1. ordered Ta0.5Nb0.5Pd3 (#25), 1:1 superlattice: r2SCAN meta-GGA mean nearest-neighbour (NN) distance of tantalum for a coordination number of 12 2.784 angstrom
2. TaTiIr10 (#47), 1:1 superlattice: r2SCAN meta-GGA mean nearest-neighbour (NN) distance of tantalum for a coordination number of 12 2.741 angstrom